alpha-Al2O3, C dopant on an Al site complexed with an Al vacancy defect, charge -1, spin 1/2, about C1 symmetry, nucleus: O with 3 Al at 1.77 to 1.86 Å, 3.14 Å from the atom with the most spin | HSE | site-projected net spin of p character (PAW sphere): 0.017 electrons